First-principles data

Si₂GeO₆ (C2, No. 5), neutral vacancy on the silicon sublattice, supercell size: 36 atoms by DFT (PBE) => mean outward shift of the defect site's first shell of neighbours -0.272 Å, largest shift of a host atom 1.030 Å
BiTe (P-3m1), neutral Te vacancy (site 2 of 3), 36-atom cell by PBE+D3(BJ) => mean outward shift of the defect site's first shell of neighbours -0.263 Å, largest shift of a host atom 0.270 Å
Si4GeSn3 (Cm), neutral Si vacancy (site 2 of 3), 32-atom cell by DFT (PBE) => mean outward shift of the defect site's first shell of neighbours -0.230 Å, largest shift of a host atom 0.458 Å
KLiTa₂O₆ (C2, No. 5), neutral vacancy on the tantalum sublattice (site 1 of 2), supercell size: 30 atoms by DFT (PBEsol) => mean outward shift of the defect site's first shell of neighbours -0.030 Å, largest shift of a host atom 1.160 Å
ordered In₀.₅Sc₀.₅N (P3m1, No. 156), neutral vacancy on the nitrogen sublattice (next to 1 In and 3 Sc), 36-atom supercell at -1% (0001) epitaxial strain by DFT (PBEsol) => mean outward shift of the defect site's first shell of neighbours -0.030 Å, largest shift of a host atom 0.236 Å
aktashite (Cu₆Hg₃As₄S₁₂), neutral vacancy on the arsenic sublattice (site 2 of 2), supercell size: 25 atoms by DFT (PBE) => mean outward shift of the defect site's first shell of neighbours -0.037 Å, largest shift of a host atom 0.248 Å
CdBiO₂Br (P2₁/m, No. 11), neutral vacancy on the cadmium sublattice, supercell size: 30 atoms by DFT (PBEsol) => mean outward shift of the defect site's first shell of neighbours 0.190 Å, largest shift of a host atom 0.842 Å
O3-NaCoO2 (R-3m), neutral Co vacancy, 28-atom cell by DFT (PBEsol) => mean outward shift of the defect site's first shell of neighbours 0.213 Å, largest shift of a host atom 0.228 Å